First-principles data

When HfPt2Se6 in C2/m is calculated with r2SCAN+D3(BJ), the mean atomic volume is 23.3 A^3/atom.